Calculated properties

[r2SCAN] RhTi2 in I4/mmm, -1% uniaxial strain along [001]: average volume per atom = 15.1 Å³ per atom
[PBEsol] SiGe in P-6m2, at 3 GPa: average volume per atom = 20.5 Å³ per atom
[PBEsol] MnRu2Sn in R-3m: average volume per atom = 14.6 Å³ per atom
[r2SCAN] SrBaCs2F6 in Fm-3m: average volume per atom = 23.7 Å³ per atom
[PBEsol] SnInAgTe2Se2 in P1: average volume per atom = 30.2 Å³ per atom
[MACE-MPA-0 (machine-learned potential)] Ag3CuNb2 in P-6m2: average volume per atom = 16.6 Å³ per atom
[WC] Al3GaCu2 in P-4m2: average volume per atom = 15.7 Å³ per atom
[SevenNet-l3i5 (machine-learned potential)] GaRhRuZr in F-43m: average volume per atom = 15.9 Å³ per atom